At the r²SCAN+D3(BJ)-ATM level, tetragonal Cu3CS4 [I-42m] (+1% uniaxial strain along [001], other dimensions held) (remark: doubtful: the average over energy may be far from the value at the Fermi level itself, and can even change the other way) shows a DOS near E_F (about ±0.2 eV) of 0.626 states/eV per atom.

At the r2SCAN meta-GGA level, La2NiVO6 [R-3] (remark: doubtful: the run may have ended in a false, metastable or unconverged electronic or spin state) shows a DOS near E_F (about ±0.2 eV) of 0.470 states/eV per atom and a degree of spin polarisation around E_F of -100 %.